r2SCAN+rVV10 predicts that an unsupported 2-cation-layer HfO2 (101) slab cleaved from the tetragonal P42/nmc phase (indexed on a 3.6 × 3.6 × 5.2 Å cell, with 4 × (O replaced by 2 F) on each face per 45 Å² cell) (remark: not checked against measurements; the film left that phase as it relaxed, and what it became depends on the search; the phase may yet survive in DFT) has an interlayer separation Δz between cation planes 1 and 2 (plane 1 at the surface, two-face average) of 3.696 angstrom.
r2SCAN+rVV10 predicts that a slab model of the orthorhombic Pca21 ZrO2 (101) surface (free-standing, 6 cation layers) (polar axis c, with 3 H2O taken up on each face and 1 × (H⁺ taken off on the positive face and H⁺ added on the negative face) per 37 Å² cell) (remark: not checked against measurements) has a cation sublattice layer spacing L1–L2 (L1 at the positive face of the polarization P) of 1.708 angstrom, a cation sublattice layer spacing L2–L3 (L1 at the positive face of the polarization P) of 1.875 angstrom, a cation sublattice layer spacing L3–L4 (L1 at the positive face of the polarization P) of 1.840 angstrom, a cation sublattice layer spacing L4–L5 (L1 at the positive face of the polarization P) of 1.815 angstrom and a cation sublattice layer spacing L5–L6 (L1 at the positive face of the polarization P) of 1.821 angstrom.
r2SCAN+rVV10 predicts that an unsupported 8-cation-layer Hf0.5Zr0.5O2 (100) slab cleaved from the tetragonal P42/nmc phase (indexed on a 3.6 × 3.6 × 5.2 Å cell, Hf and Zr in alternate planes, with 1 × (O replaced by 2 F) on each face per 37 Å² cell) (remark: not checked against measurements; it may have no barrier to the lower form; only metastable) has an interlayer separation Δz between cation planes 1 and 2 (plane 1 at the surface, two-face average) of 1.478 angstrom, an interlayer separation Δz between cation planes 2 and 3 (plane 1 at the surface, two-face average) of 2.016 angstrom, an interlayer separation Δz between cation planes 3 and 4 (plane 1 at the surface, two-face average) of 1.668 angstrom and an interlayer separation Δz between cation planes 4 and 5 (plane 1 at the surface, two-face average) of 1.902 angstrom.